First-principles data

| crystal | symmetry | case | functional | remark | result |
|---|---|---|---|---|---|
| gallium sesquioxide (Ga2O3) | C2/m, monoclinic | β-Ga2O3 structure type with b < c < a and β = 104°, under (001) biaxial tension, equal in-plane strains, zero out-of-plane normal stress | HSE06 on r2SCAN geometries | not checked against measurements; in r2SCAN an instability sets in before the peak | ideal biaxial tensile strength (estimated at the r2SCAN strain of maximum stress) 27.5 GPa |
| molybdenum (Mo) | Im-3m, cubic | stretched equally in all directions within (111), thickness unconstrained | DFT-r2SCAN | not checked against measurements; in r2SCAN an instability sets in before the peak | first-peak true stress of the perfect crystal in biaxial tension 39.5 GPa; biaxial engineering strain at peak stress 18 %; ideal biaxial strength normalised to the biaxial modulus (σ_max/M) 0.098 |